crystal & space group & functional & result \\
\hline
Co4ZnGa3 (111) surface & Im-3m & r²SCAN & surface energy σ 1.9 J/m^2 \\
Sc3Se5 & P-1 & r²SCAN+rVV10 & heat of formation -1.8 eV atom⁻¹ \\
MnV2O5 & C2/c & r²SCAN+U & density 3.97 g/cc; energy relative to the most stable decomposition products 32 meV atom⁻¹ \\
Li8Mn3Ti4O15 & Cm & r²SCAN+U, by a search for non-collinear orders & net moment μ_net with unconstrained spin directions 0.00 μB per formula unit \\
FeO & Pm-3m & r²SCAN+U & magnetization M 0.0 μB/atom \\
Cu2Au5Al & Pbam & derived from r²SCAN and from the RPA on formation and cohesion (on r²SCAN's orbitals) & absolute deviation of the functional's formation energy E_f from the RPA value 0.01 eV atom⁻¹ \\
Li4IrO4 & C2/m & r²SCAN & magnetization M 0.0 μB/atom \\
YAl2O3N & Cmcm & r²SCAN & K0 225 GPa \\
YCoMnF7 & P21/c & r²SCAN+U & magnetization M 0.0 μB/atom \\
Fe7Ti4O18 & P3 & r²SCAN+U & energy gain of the lowest magnetic state found (collinear or noncollinear) over the trial's own order 16.5 meV per magnetic atom; frozen-geometry noncollinear (NCL) energy gain 14.1 meV per magnetic atom; energy lowering from the most stable collinear to a non-collinear spin structure 16.5 meV per magnetic atom; energy gain of the most stable spin configuration, collinear or otherwise, over ferromagnetic alignment 220 meV per magnetic atom \\
MgPNS2 & I41/a & r²SCAN+rVV10 & volume 19 Å³ per atom \\
Sc2Mn3Fe & P63/mmc & GGA-PBEsol & magnetization M 0.2 μB/atom \\